Simulation summary

1. LiFeP [P4/nmm], Cu substituting for Fe, 1 in 8: r2SCAN+rVV10 near-Fermi-level density of states (DOS, window half-width ≈ 0.4 eV) 0.351 states/eV per atom
2. GeSi2N4 [Pm], Al on the Ge site (site 1 of 2), 1 of 4 replaced: DFT-PBEsol (remark: doubtful: the moment doesn't fit the electron count, so bands are partly filled on this k-mesh) net μ_spin per cell 0.734 μ_B, largest atomic spin magnetic moment 0.118 μ_B